First-principles data

At the HSE12s level, orthorhombic PdNi$_{2}$CoZr$_{2}$Ge$_{3}$ (Amm2) shows an average DOS within approximately ±0.4 eV of the Fermi level of 0.450 states/eV per atom.

According to HSE12s+SOC, the tetragonal InNbZr$_{2}$ (110) surface (P4/mmm) (7.5 Å film) (remark: doubtful: it includes the strain energy of another functional's geometry) has an E$_{surf}$ of 1.8 J m-2.

According to DFT-PBEsol, the monoclinic AuScBaSe$_{3}$ (010) surface (P2$_{1}$/m) (6.1 Å film) has an E$_{surf}$ of 0.6 J m-2.

At the DFT-r2SCAN level, tetragonal Zn$_{2}$CuTa (P4/mmm) shows a unit-cell parameter a of 2.812 Å, a lattice parameter c of 7.164 Å, a crystallographic density D$_{x}$ of 11.00 g/cc, a mean nearest-neighbour distance of 2.608 Å and a smallest interatomic separation of 2.540 Å.

At the HISS level, the monoclinic Zn$_{9}$CaSr$_{2}$ (100) surface (C2/m) (13.5 Å film) (remark: doubtful: it includes the strain energy of another functional's geometry) shows an E$_{surf}$ of 0.6 J m-2.

At the DFT-r2SCAN level, cubic BaZrO3 (Pm-3m) shows a unit-cell parameter a of 4.205 Å. In the lab, it shows a = 4.193 Å (cubic perovskite).

According to DFT-PBEsol, Pb$_{\mathrm{Al}}$ (3-fold site) in hexagonal Al$_{3}$Ir (P6$_{3}$/mmc) (1.85% Pb) has a unit-cell parameter a of 4.295 Å, a lattice parameter c of 7.728 Å, a ⟨d$_{NN}$⟩ (dopant site, 3-fold coordination) of 2.775 Å and a volume change per atom of 1.159 %.

At the DFT-HSE06 level, the monoclinic AgRbS$_{3}$ (001) surface (C2/c) (7.0 Å film) shows a mean nearest-neighbour distance of 2.379 Å, a geometric slab thickness excluding atomic radii of 5.834 Å and a smallest interatomic separation of 2.068 Å.

At the SCAN+rVV10 level, a neutral Ag-on-Mg antisite in Mg2Ag5Cu (Pbam) (32-atom cell, from the pure elements) (remark: doubtful: it includes the strain energy of another functional's geometry) shows a formation enthalpy of 0.6 eV.

At the OFR2 level, Au$_{\mathrm{Ge}}$ in hexagonal Y$_{5}$Ge$_{3}$ (P6$_{3}$/mcm) (1 in 12) shows an average DOS within approximately ±0.4 eV of the Fermi level of 0.650 states/eV per atom.

At the PET-MAD-S 1.6 (machine-learned potential) level, cubic SnAuCu (F-43m) shows a compression modulus of 93 GPa.

According to PET-OMat-S (machine-learned potential), cubic RhZrAs (F-43m) has an atomic volume of 19 A^3/atom.

According to evGW0@PBEsol, the (001) surface of CsLiI2 (P4/nmm) (10.5 Å film) has a theoretical VBM–CBM gap of 6.0 eV.

According to DFT-PBEsol, the hexagonal NiFe$_{2}$Mn (11-20) surface (P-6m2) (7.3 Å film) (remark: doubtful) has an average DOS within approximately ±0.2 eV of the Fermi level of 1.238 states/eV per atom, a spin polarisation near the Fermi level of -15.71 % and a highest spin magnetic moment among all atomic sites of 2.728 μ_B.

According to DFT-PBEsol, Ti substituting for Nb in Li2TaNbO6 (P4mm) (1 in 4) has a theoretical maximum bandgap in the neighbourhood of the Fermi energy of 2.013 eV and a theoretical gap between the highest occupied and lowest unoccupied levels of 0.000 eV.

According to DFT-PBEsol, monoclinic Al$_{3}$ZrHf (C2) has a theoretical VBM–CBM gap of 0.0 eV.

According to HSEsol, the trigonal Pb$_{2}$GaLiO$_{6}$ (10-10) surface (P-31m) (4.7 Å film) has an IP of 7.0 eV.

At the DFT-HSE06 level, a neutral Hf-on-Ni antisite in Hf2RhNiCu2Al2 (P-4m2) (32-atom cell, from the pure elements) (remark: doubtful: it includes the strain energy of another functional's geometry) shows a formation enthalpy of 4.1 eV.

At the DFT-PBEsol level, orthorhombic W$_{6}$NbTa$_{5}$ (Immm) shows a lowest ω$_{opt}$(Γ) (< 0 if imaginary) of 118.9 cm-1.

According to SCAN, Cd substituting for In in Y3InO (Pm-3m) (1 in 8) has an average DOS within approximately ±0.4 eV of the Fermi level of 0.560 states/eV per atom.

At the vdW-DF3-opt2 level, a neutral Sr vacancy in SrLaSi4 (I-4m2) (30-atom cell) shows an average DOS within approximately ±0.4 eV of the Fermi level of 0.321 states/eV per atom.

At the DFT-r2SCAN level, neutral Al$_{\mathrm{Pt}}$ in tetragonal Al$_{9}$CuAgPt (P4mm) (48-atom cell) shows an average DOS within approximately ±0.4 eV of the Fermi level of 0.280 states/eV per atom.

At the DFT-r2SCAN level, the trigonal Au$_{2}$TlKTe$_{2}$ (11-20) surface (P-3m1) (11.6 Å film) shows an E$_{surf}$ of 0.2 J m-2.

At the PET-MAD-S 1.6 (machine-learned potential) level, Sr2NiPt5Ga8 (Imma) (far pair) shows an energy of the pair relative to the two isolated defects of -0.030 eV.